Q: What does LAK with a full core hole on r²SCAN geometries give for an O atom (neighbours Zn at 1.88 Å (which has 4 O), Ga at 1.93 Å (5 O), Zn at 1.93 Å (4 O)) in a-InGaZnO4 (cooling rate 3 K/ps) (defect-free, melt-quenched sample 3, broadened by 1 eV, energy scale aligned to the experimental peak of ZnO) (remark: not checked against measurements; a learned potential made the glass)?
A: The O K-edge absorption cross section at the 1st of 4 peaks is 1.12 Mb, the oxygen K-edge photoabsorption cross section at peak 2 of 4 is 0.69 Mb, the absolute height of the 3rd of 4 oxygen K-edge absorption peaks is 0.64 Mb and the O K-edge NEXAFS peak height (absolute cross section, 4th of 4 peaks) is 0.50 Mb.